{"formula": "F-passivated 2×1 Si(100) surface with each dimer atom capped by a single F", "case": "one impact of a neutral 75 eV Ar atom, incident normally, aim point 0.1 Å from the uppermost atom, F, path passing F 1.5 Å above the top at 0.11 Å and Si at the top at 0.60 Å, slab at 0 K, at the instant the projectile feels the largest force", "xc": "r2SCAN molecular dynamics", "remark": "the slab is thin for this impact; one trajectory, not a mean", "depth of the impinging particle referenced to the topmost atom of the host (positive downwards) [angstrom]": -2.30}